Simulation summary

Within rev-vdW-DF2, AlHCl2 adsorbed on Al-terminated NiAl(100) (remark: this method missed its lab check on binding energies) is found to have a harmonic free energy of adsorption at 10 Pa (200 °C) of -1.29 eV, a harmonic free energy of adsorption at 10 Pa (300 °C) of -1.03 eV and a harmonic free energy of adsorption at 10 Pa (400 °C) of -0.78 eV.